Simulation summary

r2SCAN run on β-Ga2O3 in C2/m, Ga self-interstitial paired with a substitutional C impurity at the O site (Ga_i–C_O), q = +1, sites: Ga (4 O at 1.84–1.87 Å) and O (3 Ga at 1.84–1.94 Å) (remark: such values missed their lab check, which had only other elements) finished: ΔEB(Ga 2p) w.r.t. perfect bulk (initial-state approx., 1 atom, 1.3 Å from defect center) = 0.21 eV, ΔEB(Ga 2p) w.r.t. perfect bulk (initial-state approx., 1 atom, 1.4 Å from defect center) = 0.58 eV, initial-state contribution to the Ga 2p XPS binding-energy shift from the pristine crystal, averaged over 2 atoms 2.7 Å from the defect centre = -0.12 eV, ΔEB(Ga 2p) w.r.t. perfect bulk (initial-state approx., 1 atom, 3.6 Å from defect center) = 0.51 eV, ΔEB(Ga 2p) w.r.t. perfect bulk (initial-state approx., 1 atom, 3.8 Å from defect center) = 1.13 eV, ΔEB(Ga 2p) w.r.t. perfect bulk (initial-state approx., 1 atom, 3.9 Å from defect center) = 0.33 eV